optB88-vdW//rev-vdW-DF2 run on NO* → N* + O* on Ru(0001) (remark: the same calculation in rev-vdW-DF2 missed its lab check) finished: reaction barrier measured from the adsorbed reactant = 0.90 eV
HSE06 hybrid DFT run on cubic SrTiO3, P at the Sr position (remark: the host's gap is unsure) finished: trap level Et − Ev (+3/+1) = 2.62 eV, trap depth Ec − Et (+3/+1) = 0.71 eV
DFT (PBEsol) run on monoclinic (P21/c) HfO2 with Si on 12.5% of the cation sites, stress-free, one quasi-random Hf28Si4O64 cell (remark: not checked against measurements; the monoclinic phase is strongly distorted) finished: mean electronic dielectric constant = 4.78
harmonic transition-state theory on r2SCAN+rVV10//rev-vdW-DF2 run on cleavage of hydrogen from surface-bound AlHBr, with AlBr and H both staying adsorbed, on Al3Ta(110) terminated by aluminum (remark: the same calculation in rev-vdW-DF2 missed its lab check on barriers) finished: log10 of the forward rate constant in s⁻¹ at 200 °C = 5.2, log10 of the forward rate constant in s⁻¹ at 300 °C = 6.6, log10 of the forward rate constant in s⁻¹ at 400 °C = 7.7